Simulation summary

Crystal  Symmetry  Theory  Remark  Result
film of ScAuSn(110) on aluminum phosphide (110)  -  r²SCAN+rVV10  -  work of separation 1.43 J/m²; shortest interfacial contact distance 2.56 angstrom; interface dipole potential step ΔV -0.624 eV
strontium germanate (11-1)/lithium chloride (100) heterojunction  -  r²SCAN+rVV10 with HSE06 band edges  -  valence band offset ΔE$_v$ (positive if lower in LiCl) -0.219 eV; conduction band offset ΔE$_c$ (positive if lower in LiCl) -2.84 eV
F-43m ZnS(110) on C2/c SnNb2O6(100)  -  r²SCAN+rVV10  -  work of separation 0.376 J/m²; shortest interfacial contact distance 1.98 angstrom; interface dipole potential step ΔV 1.47 eV
film of platinum(100) on aluminum niobate (001)  -  r²SCAN+rVV10  this method failed a lab check: work of separation  work of separation 1.05 J/m²
P63/mmc Nb2AlC(0001) on Pm-3m KZnF3(100)  -  r²SCAN+rVV10  this method failed a lab check: work of separation  work of separation 2.04 J/m²
Fm-3m KBr(100) on Pm-3m Ca3PN(100)  -  r²SCAN+rVV10 with HSE06 band edges  -  valence band offset ΔE$_v$ (positive if lower in Ca$_3$PN) -4.62 eV; conduction band offset ΔE$_c$ (positive if lower in Ca$_3$PN) -0.720 eV
BaZrN$_2$(001)/monoclinic gallium oxide (100) heterojunction  -  r²SCAN+rVV10 with HSE06 band edges  -  valence band offset ΔE$_v$ (positive if lower in Ga$_2$O$_3$) 2.53 eV; conduction band offset ΔE$_c$ (positive if lower in Ga$_2$O$_3$) 0.347 eV
Fm-3m BaTe(100) on Pm-3m Ca3BiN(100)  -  r²SCAN+rVV10 with HSE06 band edges  -  valence band offset ΔE$_v$ (positive if lower in Ca$_3$BiN) -2.21 eV; conduction band offset ΔE$_c$ (positive if lower in Ca$_3$BiN) -0.872 eV
junction between InAs$_{0.75}$Sb$_{0.25}$ and In$_{0.75}$Ga$_{0.25}$As, (001) orientation, at the in-plane lattice constant of InAs  -  HSE06 with spin–orbit coupling  -  conduction band offset ΔE$_c$ (positive if lower in InAs$_{0.75}$Sb$_{0.25}$) -0.0577 eV; valence band offset ΔE$_v$ (positive if lower in In$_{0.75}$Ga$_{0.25}$As) 0.221 eV; calculated energy gap of InAs$_{0.75}$Sb$_{0.25}$ 0.0625 eV; calculated energy gap of In$_{0.75}$Ga$_{0.25}$As 0.226 eV
film of TbMg(100) on copper zinc germanium selenide (001)  -  r²SCAN+rVV10  this method failed a lab check: work of separation  work of separation 2.99 J/m²
vertical zirconium disulfide/MoTeSe heterostructure of monolayers  -  r²SCAN+rVV10  -  areal binding energy 15.8 meV Å⁻²; d$_{int}$ 3.35 angstrom; potential step due to the interface dipole 0.115 eV
Sb$_3$Ta gate on hafnium silicate  -  r2SCAN  a learned potential made the glass  electrode work function (WF) after interface cleavage 4.41 eV; unrelaxed work of separation 0.171 J/m²
film of NaTmS$_2$(10-14) on potassium magnesium fluoride (100)  -  r²SCAN+rVV10  -  work of separation 0.923 J/m²; shortest interfacial contact distance 2.49 angstrom; interface dipole potential step ΔV 0.904 eV
film of indium monotelluride (100) on BaAgP(10-10)  -  r²SCAN+rVV10  this method failed a lab check: work of separation  work of separation 0.807 J/m²
orthorhombic Ag$_2$SiO$_3$  P2$_1$2$_1$2$_1$  r2SCAN  -  K$_0$ 98 GPa
film of CuAl(11-2) on Cu$_2$SnTe$_3$(010)  -  r²SCAN+rVV10  -  work of separation 1.30 J/m²; shortest interfacial contact distance 2.46 angstrom; Φ(CuAl) − Φ(Cu$_2$SnTe$_3$) -0.174 eV
Sn(100) on Sr2TiO4(001) (K2NiF4 structure)  -  r²SCAN+rVV10  this method failed a lab check: a work of adhesion's change between two substrates  work of separation 0.750 J/m²; adhesion energy W$_{ad}$ (capped at twice the metal's surface energy) 0.746 J/m²; equilibrium contact angle 75.2 °
Cu$_2$CdSiS$_4$(010)/sodium iodide (100) heterojunction  -  r²SCAN+rVV10 with HSE06 band edges  -  valence band offset ΔE$_v$ (positive if lower in NaI) 0.549 eV; conduction band offset ΔE$_c$ (positive if lower in NaI) -1.56 eV
Al(111) on Al2O3(0001) (corundum structure)  -  r²SCAN+rVV10  -  metal–substrate distance 2.19 angstrom
titanium nitride (001) on a ceria(110) (fluorite structure) substrate  -  r²SCAN+rVV10 with HSE06 band edges  -  n-type Schottky barrier 0.658 eV
film of CaIn$_2$P$_2$(0001) on magnesium iodide (0001)  -  r²SCAN+rVV10  -  work of separation 0.411 J/m²; shortest interfacial contact distance 3.72 angstrom; interface dipole potential step ΔV 0.494 eV
film of BaAg$_5$(0001) on aluminum arsenate (0001)  -  r²SCAN+rVV10  -  shortest interfacial contact distance 2.55 angstrom; interface dipole potential step ΔV -1.87 eV
film of barium fluoride (110) on copper gallium diselenide (110)  -  r²SCAN+rVV10  -  work of separation 0.442 J/m²; shortest interfacial contact distance 1.83 angstrom; interface dipole potential step ΔV -1.62 eV
Fm-3m NaCl(100) on R-3m NaHoS2(10-14)  -  r²SCAN+rVV10 with HSE06 band edges  4f levels left out  valence band offset ΔE$_v$ (positive if lower in NaHoS$_2$) -2.58 eV; conduction band offset ΔE$_c$ (positive if lower in NaHoS$_2$) 0.997 eV
film of indium phosphide (110) on silver cobalt oxide (10-10)  -  r²SCAN+rVV10  -  work of separation 0.924 J/m²; shortest interfacial contact distance 2.17 angstrom; interface dipole potential step ΔV -0.242 eV
P63mc GaN(11-20) on Pnma CaMnO3(010)  -  r²SCAN+rVV10 with HSE06 band edges  -  valence band offset ΔE$_v$ (positive if lower in CaMnO$_3$) 0.585 eV; conduction band offset ΔE$_c$ (positive if lower in CaMnO$_3$) 1.87 eV
β-Al1.5In0.25Ga0.25O3/β-Al1.5Ga0.5O3 on β-Al0.75Ga1.25O3(−201)  -  a dielectric-dependent hybrid with spin–orbit coupling  -  conduction band offset ΔE$_c$ (positive if lower in β-Al$_{1.5}$In$_{0.25}$Ga$_{0.25}$O$_3$) 0.227 eV; calculated energy gap of β-Al$_{1.5}$In$_{0.25}$Ga$_{0.25}$O$_3$ 6.37 eV; calculated energy gap of β-Al$_{1.5}$Ga$_{0.5}$O$_3$ 6.86 eV
Im-3m Ta(110) on Cmcm Hf3AlN(001)  -  r²SCAN+rVV10  -  work of separation 3.84 J/m²; shortest interfacial contact distance 2.62 angstrom; Φ(Ta) − Φ(Hf$_3$AlN) 0.965 eV
film of Ti$_2$GaN(0001) on LaMg(100)  -  r²SCAN+rVV10  -  work of separation 2.48 J/m²; shortest interfacial contact distance 2.84 angstrom; Φ(Ti$_2$GaN) − Φ(LaMg) 2.37 eV
film of vanadium(110) on BaZrN$_2$(001), coincidence cell 2  -  r²SCAN+rVV10  -  shortest interfacial contact distance 1.88 angstrom; interface dipole potential step ΔV 3.75 eV
film of LuPd(110) on Ca$_4$Sb$_2$O(001)  -  r²SCAN+rVV10  this method failed a lab check: work of separation  work of separation 1.12 J/m²
copper aluminum disulfide (103)/disilicon dinitride oxide (110) heterojunction  -  r²SCAN+rVV10 with HSE06 band edges  -  valence band offset ΔE$_v$ (positive if lower in Si$_2$N$_2$O) 1.67 eV; conduction band offset ΔE$_c$ (positive if lower in Si$_2$N$_2$O) -1.84 eV